Simulation summary

- orthorhombic Lu2InGe (Amm2, orthorhombic): GGA-PBEsol (remark: without LO-TO splitting) maximum zone-center phonon frequency (no LO-TO splitting) 189 1/cm
- monoclinic CdY4Se7 (Cm, monoclinic): PET-OMat-S (machine-learned potential) formation energy per atom -1.6 eV atom⁻¹
- tetragonal HfTa3In8 (I4/mmm, tetragonal): MACE-MPA-0 (machine-learned potential) isotropic shear modulus μ (Hill approximation) 30.65 GPa, aggregate Young's modulus Y (VRH) 83.60 GPa, largest normal-mode wavenumber at the simulation cell's Brillouin-zone center 176.6 1/cm, mixing energy relative to HfIn2 and TaIn2 in the P4/mmm structure 1.157 meV atom⁻¹, Hill-averaged Poisson ratio 0.364, longitudinal sound velocity vl (polycrystalline) 3.723 km/s
- Fe6Co3Ni (Amm2): PET-OMat-S (machine-learned potential) average volume per atom 11 Å^3/atom
- monoclinic VCrNbC3 (C2, monoclinic): r²SCAN (remark: doubtful) largest normal-mode wavenumber at the simulation cell's Brillouin-zone center 782.1 1/cm
- tetragonal VAgZn2 (P4/mmm, tetragonal): rMS-RPBEl computed Eg 0.0 eV
- rhombohedral CdHg6Se5Te2 (R3m, rhombohedral): SevenNet-l3i5 (machine-learned potential) C44 10.55 GPa, Hill-averaged Poisson ratio 0.358, longitudinal sound velocity vl (polycrystalline) 2.780 km/s, polycrystalline shear wave velocity 1.307 km/s, Debye temperature derived from elastic moduli 137.3 K
- rhombohedral ordered Hg0.2Zn0.8Te (R3m, rhombohedral), +1.5% axial strain in the [1-100] direction: HSE computed Eg 1.2 eV
- rhombohedral MgCd4Se2Te3 (R3m, rhombohedral): AM05 hole eff. mass (directional harmonic avg.) 0.215 m0
- monoclinic Li2Ba2ZrS5 (C2/m, monoclinic), +1% biaxial strain parallel to (001), zero out-of-plane strain: GGA-PBEsol (remark: without LO-TO splitting) maximum zone-center phonon frequency (no LO-TO splitting) 441 1/cm
- monoclinic As4SeS3Br4 (Cm, monoclinic): HSE03 (remark: doubtful: it includes the strain energy of another functional's geometry) mixing energy relative to AsSeBr and AsSBr in the P21/m structure -13.25 meV atom⁻¹
- Pt2Cu3 (C2/m): EAM (force field) (remark: without LO-TO splitting) maximum zone-center phonon frequency (no LO-TO splitting) 240 1/cm